| compound | space group | system | theory | remark | result | observed |
|---|---|---|---|---|---|---|
| WSSe | R3m | sheet, 2 layers | MS2 | doubtful | E_vac − E_CBM 4.78 eV | - |
| ordered Zr0.5Ti0.5Si(100) surface | Pmn2_1, No. 31 | 3.7 Å film | PBEsol | - | γ_surf 2.13 J/m2 | - |
| ordered CdSe0.5Te0.5(11-20) surface | P3m1, No. 156 | 9.1 Å film | PBEsol | - | ionization energy 5.62 eV | - |
| scheelite-type ZrGeO4(001) surface | - | 5.3 Å film | optB88-vdW | - | ionization energy 7.43 eV | - |
| NbMo(110) surface | Pm-3m, No. 221 | 6.8 Å film | PET-OMat-S (machine-learned potential) | - | γ_surf 2.56 J/m2 | - |
| Sn2GeSiO8 | Pm, No. 6 | - | SCAN | - | computed largest energy gap near the Fermi level 1.828 eV; computed HOMO-LUMO gap 1.828 eV | - |
| Ag6LiInS4 | I222, No. 23 | - | PBE | - | formation energy from the elements -0.25 eV per atom | - |
| Sn3GeSi2N8 | Pm | neutral Si vacancy (site 2 of 2), 28-atom cell | HSE06 | doubtful | computed largest energy gap near the Fermi level 0.476 eV | - |
| InGaAlAs3 | Imm2 | - | PBE | - | lattice parameter along the a axis 4.158 Å; lattice parameter b 4.164 Å; c-axis length 17.68 Å; theoretical density 4.734 g/cm3; mean nearest-neighbour distance 2.523 Å; shortest interatomic distance 2.493 Å | - |
| Pt | Fm-3m, No. 225 | point defect Zn_Pt, 1 in 27 | AM05 | - | density of states within about 0.4 eV of the Fermi energy 1.371 states/eV per atom | - |
| In3AlGa2P3As3 | P31m, No. 157 | point defect H_i⁰, 36-atom cell, from the pure elements | PET-OMat-S+D3(BJ) (machine-learned potential) | - | formation energy 1.00 eV | - |
| monoclinic NaOH(010) surface | P2_1/m, No. 11 | 6.8 Å film | HSE06@PBE | - | computed electronic band gap 4.30 eV | - |
| InGaO3(11-20) surface | R3c, No. 161 | 10.5 Å film | PBEsol | - | E_vac − E_CBM 5.63 eV | - |
| orthorhombic MgSiN2(010) surface | Pna2_1, No. 33 | 16.2 Å film | PBE | - | γ_surf 1.91 J/m2 | - |
| Ca3BN3 | P4/mmm, No. 123 | point defect V_N⁰ (5-fold site), 28-atom cell | PBE+D4 | doubtful | total spin magnetic moment of the cell 1 μB | - |
| β-Si3N4 | - | point defect C_N (site 1 of 2), 1 in 16 | PBE+D3(BJ) | - | computed HOMO-LUMO gap 0.385 eV | - |
| NiAgIn3(11-20) surface | P3m1, No. 156 | 4.6 Å film | MACE-MPA-0 (machine-learned potential) | - | γ_surf 0.57 J/m2 | - |
| Hf2TaNbTi4O16 | Imm2 | - | PBE | - | largest atomic spin magnetic moment 0.505 μB | - |
| ordered GaAs0.5Sb0.5 | Pmc2_1, No. 26 | - | MACE-MPA-0+D3(BJ) (machine-learned potential) | - | θD from the mean sound velocity 267.3 K | - |
| zincblende AlN(110) surface | - | 9.3 Å film | LDA | - | ionization energy 5.95 eV | AlN (P63mc): ionisation energy 9.5 eV (air-exposed epitaxial film, unchanged after sputter and anneal, synchrotron ARUPS) |
| Al6SbAs4P | Cm | - | GFN1-xTB (tight binding) | - | mean atomic volume 22.1 Å3/atom | - |
| WMo2VS8 | Imm2 | neutral S-on-Mo antisite, 24-atom cell | r2SCAN+D3(BJ)-ATM | - | density of states within about 0.4 eV of the Fermi energy 0.411 states/eV per atom | - |
| CuCrS2 | R3m | (11-20) surface, 6.9 Å film | r²SCAN | - | E_vac − E_CBM 5.01 eV | - |
| Na3Cl2I | P-3m1, No. 164 | point defect Te_I, under +2.4% of biaxial strain in the (0001) plane (on the ordered crystal's own axes), 1 in 4 | PW91 | doubtful: the moment doesn't fit the electron count, so bands are partly filled on this k-mesh | total spin magnetic moment of the cell 0.778 μB; largest atomic spin magnetic moment 0.547 μB | - |